First-principles data

When Hf3Nb3Ru10B4 in Amm2, No. 38 is calculated with r²SCAN, the electronic density of states at the Fermi level N(EF) is 0.22 per eV per atom.

We ran r²SCAN on Er5Tl3 in I4/mcm, No. 140 and found that its interband part of Im ε(ω) at a photon energy of 3 eV is 9.2 and its interband part of Im ε(ω) at a photon energy of 5 eV is 9.3.

When WCo3Al2 in P4/mmm, No. 123 is calculated with r²SCAN, the net spin moment is 0.0 μB/atom.

When BaPdCu5P2 in P4/mmm, No. 123 is calculated with r²SCAN, the shortest Cu–P distance is 2.28 Å, the shortest Pd–Cu distance is 2.58 Å and the shortest Ba–Cu distance is 3.47 Å.

When ScCo6Zn6 in Immm, No. 71 is calculated with r²SCAN, the net spin moment is 0.7 μB/atom.

We ran r²SCAN on Sm2Hf2O5S2 in I4/mmm and found that its shortest Hf–O distance is 1.94 Å, its shortest Sm–O distance is 2.53 Å and its shortest Sm–S distance is 2.92 Å.

When Mn3P4 in C2/m, No. 12 is calculated with r²SCAN, the 46 component of the elastic stiffness tensor in Voigt notation is 27.1 GPa.

We ran r²SCAN on La2RhGa2 in C2/m, No. 12 and found that its Drude plasma frequency is 2.82 eV, its root-mean-square Fermi velocity is 3.22 ×10⁵ m/s, its ρ·λ is 21.6 ×10⁻¹⁶ Ω m², its smallest principal plasma frequency is 1.96 eV, its maximum plasma frequency is 3.95 eV and its ρ0λ along the best axis is 11.7 ×10⁻¹⁶ Ω m².